DFT results

Calculations on orthorhombic Y₃Pt₂Ge₃ (#63) with r²SCAN yield a real relative permittivity (n² − k²) at 633 nm of 4.7 and an absorptive part ε2 of the complex permittivity for 633 nm light of 19.
Calculations on BaMgAl2Sn (Imm2) with r²SCAN yield a principal component of the electric field gradient at the barium site of 5.35 ×10²¹ V/m², an EFG asymmetry parameter η at the Ba site of 0.10, a magnitude of CQ(Ba) of 30.5 MHz, a highest Ba NQR frequency of 15.3 MHz, a principal component of the electric field gradient at the magnesium site of -0.92 ×10²¹ V/m² and an EFG asymmetry parameter η at the Mg site of 0.55.
With r2SCAN+U, we obtain for monoclinic LiCeIn₂Cl₆ (#12) a V/N of 28.3 Å³ per atom.
With r²SCAN, we obtain for orthorhombic Ba₃In₂MoO₉ (#71) a m*_DOS (electrons) of 4.1 m₀, an effective density of states for electrons at T = 300 K of 2.1e+20 per cm³, an energy of the next conduction band above the lowest one of 0.02 eV, an effective hole mass of 1.3 m₀, a density-of-states mass md* for holes of 3.2 m₀ and a 300 K effective density of valence-band states NV of 1.4e+20 per cm³.
Calculations on xenotime YPO4 (I41/amd) with r²SCAN yield an elastic stiffness constant C11 of 276 GPa, an elastic stiffness constant C12 of 30.8 GPa, an elastic stiffness constant C13 of 99.4 GPa, an elastic stiffness constant C33 of 376 GPa, an elastic stiffness constant C44 of 77.1 GPa and an elastic stiffness constant C66 of 17.6 GPa.
Calculations on tetragonal MgNi₇Sb₂ (#139) with r²SCAN yield a ⟨ε2^inter⟩ (800–2500 nm) of 51.
Calculations on monoclinic LiCuSnS₃ (#11) with r²SCAN yield a shortest Cu–S bond length of 2.26 Å, a shortest Li–S bond length of 2.47 Å and a shortest Sn–S bond length of 2.53 Å.
With r²SCAN, we obtain for monoclinic La₈InGa₂ (#12) a magnitude of CQ(Ga) of 30.4 MHz and a highest Ga NQR frequency of 15.2 MHz.
Calculations on monoclinic Rb₂Cu₂ScS₄ (#12) with r²SCAN yield a width of the hyperbolic region of 0.79 eV and a ⟨ε2^inter⟩ (800–2500 nm) of 2.7.
Calculations on TiTaGe2As2 (P4mm) with r²SCAN yield a Ge–Ge nearest-neighbor distance of 2.52 Å, a shortest Ti–As bond length of 2.69 Å and a shortest Ta–As bond length of 2.72 Å.
With r²SCAN, we obtain for RuPdAl2 (P4/mmm) a color coordinate L* of 76, a CIELAB a* of 4, a CIELAB b* of 7 and a chroma (C*ab) of 8.
With r²SCAN, we obtain for orthorhombic YCu₆Zn₆ (#71) a number of electrons in occupied 4d states per Y atom of 2.7, a centroid of the occupied Y 4d PDOS (EF = 0) of -2.47 eV, a number of electrons in occupied 3d states per Cu atom of 9.8, a centroid of the occupied Cu 3d PDOS (EF = 0) of -3.28 eV, a number of electrons in occupied 3d states per Zn atom of 10 and a centroid of the occupied Zn 3d PDOS (EF = 0) of -7.56 eV.
With r²SCAN, we obtain for orthorhombic BaAu₃Al (#71) a theoretical bandgap of 0.00 eV.
With r²SCAN, we obtain for HfRhGe (Pnma) an imaginary part of the interband dielectric function at 3 eV of 16 and an imaginary part of the interband dielectric function at 5 eV of 9.4.
With r²SCAN, we obtain for Li8P2S (Immm) an average QTAIM atomic volume of Li of 3.6 Å³, an average QTAIM atomic volume of P of 43.0 Å³ and an average QTAIM atomic volume of S of 38.5 Å³.
Calculations on LaOsSi3 (I4mm) with r²SCAN yield an incompressibility of 123 GPa.